HSE06 gives titanium replacing hafnium next to an oxygen vacancy defect (TiHf–VO) in monoclinic HfO₂ (P2₁/c) (Q = 0, S = 1, O site, CN 3, avg. d(O–Hf) = 2.08 Å, ~C1) a total spin population on the Hf atoms of 0.36 electrons, a total spin population on the O atoms of 0.36 electrons and a total spin population on the Ti atoms of 1.28 electrons. HSE06-D3(BJ)//r²SCAN+rVV10 predicts that the reaction N-MoF5* + NH3 → N-MoF4(NH2)* + HF (co-reactant's ligand exchange; following N-H* + MoF6 → N-MoF5* + HF; the grafted Mo is bonded to one N of the surface; one surface proton has also moved) on β-Si₃N₄(0001) surface with 6.0 NH₂/nm² and 6.0 NH/nm² (1.50 nm² simulation cell) (remark: r2SCAN+rVV10 missed its lab check on barriers; the saddle may be that of another motion) has an activation energy from the adsorbed state of 0.68 eV, an apparent barrier referenced to separated reactants of 0.20 eV, a reverse activation energy from the adsorbed products of 0.20 eV and a maximum uphill energy along the full pathway through desorption, from any state to any later one of 0.99 eV. DD-r²SCAN gives osmium replacing gallium (OsGa) in InGaZnO₄ (indium gallium zinc oxide) (P2/m) (cation-ordered supercell, global-minimum configuration found per charge state) (remark: the spin is unsure; not checked against measurements) a charge-state transition level (2+/+) referenced to the VBM of 2.41 eV, a pressure coefficient of the (+2/+1) transition level relative to the valence band maximum of -19 meV/GPa and a pressure derivative of the (+2/+1) level depth below the conduction-band minimum of 42 meV/GPa. transition-state theory on optB88-vdW//r²SCAN+rVV10 predicts that the reaction [C4H7O2]* + MoCl5 → Cl* + [C4H7O2]MoCl4 at a full inhibitor layer of butanoic acid (bound by nPrCOOH + OH* → C4H7O2* + H2O; 3.4 per nm²), less one molecule per cell, on amorphous SiO₂ surface bearing 4.1 OH groups per nm² (at a gas pressure of 10 Pa, in a 1.45 nm² simulation cell) (remark: not checked against measurements; one patch of a glass that a learned potential made; the slab has a lower form; with estimated vibrations) has a common logarithm of the forward reaction rate coefficient (per second, from the adsorbed state) at 400 °C of -0.7. HSE06 (partly with r²SCAN force constants) + T-matrix and Boltzmann transport gives Bi incorporated on the Al sublattice in alpha-alumina (neutral, 1e20 defects/cm³) (remark: the same calculation in r2SCAN missed its lab check) a ⟨τ_ph-def⁻¹⟩ at 2 THz of 11 ns⁻¹, a ⟨τ_ph-def⁻¹⟩ at 3 THz of 510 ns⁻¹, a ⟨τ_ph-def⁻¹⟩ at 4 THz of 210 ns⁻¹, a ⟨τ_ph-def⁻¹⟩ at 6 THz of 130 ns⁻¹, a ⟨τ_ph-def⁻¹⟩ at 8 THz of 160 ns⁻¹ and a ⟨τ_ph-def⁻¹⟩ at 12 THz of 220 ns⁻¹. r²SCAN gives substitutional nitrogen next to substitutional silicon (NGe–SiGe) in diamond-cubic Ge (Fd-3m) (at the measured lattice, charge +1, C3v symmetry, local vibrational mode: the 3rd highest of 4, shared by the defect's N and Si, 2-fold degenerate) a mode kinetic energy fraction on the defect N of 0.37, a mode kinetic energy fraction on the defect Si of 0.28, a largest single-atom fractional contribution to the mode kinetic energy among the 3 Ge neighbors 2.48 Å away from the Si of the defect of 0.05, a fraction of the mode's kinetic energy on a Ge atom 2.48 Å from the defect's Si atom (2nd largest fraction among 3 such atoms) of 0.04, a kinetic energy fraction of the mode localised on the 3rd largest contributor of the 3 Ge neighbours at 2.48 Å from the defect Si of 0.04 and a largest single-atom fractional contribution to the mode kinetic energy among the 3 Ge neighbors 2.20 Å away from the N of the defect of 0.03. optB88-vdW//rev-vdW-DF2 predicts that the reaction IrCp(CO)2* + O* → IrCp(CO)* + CO2* on Ir(111) (remark: the same calculation in rev-vdW-DF2 missed its lab check; only an estimate, as no saddle converged) has an activation energy relative to the separately adsorbed reactants of 0.76 eV. ωB97X-D3(BJ) predicts that gaseous SiHBr2I (name: dibromoiodosilane) has a distance between the silicon and hydrogen atoms of 1.468 angstrom, a center-to-ligand Si-Br separation of 2.192 angstrom, a distance between the silicon and iodine atoms of 2.396 angstrom, an angle between two Si–Br bonds of 109 deg, a θ_Br-Si-H of 109 deg and a θ_Br-Si-I of 110 deg. transition-state theory on optB88-vdW//r²SCAN+rVV10 predicts that the reaction [C6H17N2Si]* + Hf(NEtMe)4 → NEtMe* + [C6H17N2Si]Hf(NEtMe)3* (Hf(NEtMe)4 = tetrakis(ethylmethylamido)hafnium) at a full inhibitor layer of bis(dimethylamino)dimethylsilane (bound by SiMe2(NMe2)2 → SiC6H17N2* + ½ H2; 1.9 per nm²), less one molecule per cell, on pristine Ru(0001) (at a gas pressure of 10 Pa, in a 1.57 nm² simulation cell) (remark: not checked against measurements; from a constrained structure, not a true saddle; the final products' energy is unknown; with estimated vibrations) has a log10 of the site-normalised net rate (s⁻¹) at 150 °C, parallel reactions not considered of -22.5, a log10 of the site-normalised net rate (s⁻¹) at 250 °C, parallel reactions not considered of -18.6 and a log10 of the site-normalised net rate (s⁻¹) at 350 °C, parallel reactions not considered of -16.7. harmonic transition-state theory on rev-vdW-DF2 predicts that the reaction TaH2Cp2* → TaH2(Cp)* + (Cp)* on Si-terminated TaSi2(10-12) (remark: this method missed its lab check on barriers; the barrier may be far too high, as the path may not begin at the reactant's lowest pose) has a 200 °C forward rate constant, log10(k/s⁻¹) of 0.1, a 300 °C forward rate constant, log10(k/s⁻¹) of 2.4 and a 400 °C forward rate constant, log10(k/s⁻¹) of 4.0. CCSD(T)//ωB97X-D3(BJ) gives e + In(OH₂) → H₂O+ + In- + e (ion-pair production, gas phase) (remark: not checked against measurements; an atom's spin-orbit lowering may be too small) a thermodynamic threshold (T = 0 K) of 12.34 eV. r²SCAN-D4//ωB97X-D3(BJ) predicts that the gas-phase ion-pair formation e⁻ + VO(OiPr)2 → VO(OiPr)⁻ + OiPr⁺ (rearranged) + e⁻ (remark: not checked against measurements) has a thermodynamic threshold (T = 0 K) of 8.89 eV. DD-RSH-CAM predicts that Mo on Sc's site in cubic Sc2O3 (Ia-3) (on the 8a site with 6 O neighbours at a mean 2.12 Å) has a shortest Mo–O separation, defect charge +3 of 1.90 angstrom, a Mo dopant offset from the lattice site at q = +3 of 0.00 angstrom, a shortest Mo–O separation, defect charge +2 of 1.96 angstrom, a Mo dopant offset from the lattice site at q = +2 of 0.00 angstrom, a shortest Mo–O separation, defect charge +1 of 2.01 angstrom and a Mo dopant offset from the lattice site at q = +1 of 0.00 angstrom. rev-vdW-DF2 predicts that O adatom on Mo(110) precovered with 7.1 CO per nm² (periodic surface cell of 1.12 square nanometres) has a q_Bader(ads) of -1.04 e, a Δφ on adsorption of -0.13 eV and a maximum harmonic vibrational wavenumber of the adsorbate of 506 1/cm. PBEsol (partly with r²SCAN force constants) + T-matrix and Boltzmann transport predicts that silicon in an interstitial position (Siᵢ) in cubic BN (1 × 10²⁰ neutral defects per cubic centimeter) (remark: the same calculation in r2SCAN missed its lab check; from a small supercell, whose images affect the defect strongly) has a lattice thermal conductivity (LTC) at T = 200 K of 319 W/(m·K), a lattice thermal conductivity (LTC) at T = 400 K of 214 W/(m·K) and a lattice thermal conductivity (LTC) at T = 600 K of 193 W/(m·K). r²SCAN-D4//ωB97X-D3(BJ) gives the unimolecular gas-phase decomposition of Pt(O₂CH) to Pt + O₂CH (remark: not checked against measurements; a ground state's spin is unsure) an energy required to break the bond at T = 0 K of 3.01 eV.